Task: estimate the r2SCAN+rVV10 result for MnAuTe<sub>2</sub> in No. 11.
Answer: total magnetic moment per atom 0.00 Bohr magnetons per atom

Q: What does r2SCAN+rVV10 give for C<sub>12</sub>H<sub>10</sub>Br<sub>4</sub>Hg<sub>2</sub>N<sub>4</sub> in No. 2?
A: The band-gap shift per unit pressure is -97.1 meV/GPa, the calculated change in band gap per unit volumetric strain is 1.07 eV, the calculated change in the smallest direct energy gap per unit volumetric strain is 0.70 eV and the bulk modulus is 11.0 GPa.